In3CuLa2 (Pmm2, #25) was studied in r2SCAN, where its first-neighbor distance r(Cu–In) equals 2.69 Å, its shortest In–In bond length equals 2.87 Å, its first-neighbor distance r(La–In) equals 3.28 Å and its first-neighbor distance r(La–Cu) equals 3.32 Å.
Within r2SCAN, Ga3RuTm (Pm-3m, #221) is found to have a first-neighbor distance r(Ru–Ga) of 2.63 Å, a shortest Ga–Ga bond length of 2.68 Å and a first-neighbor distance r(Tm–Ga) of 2.91 Å.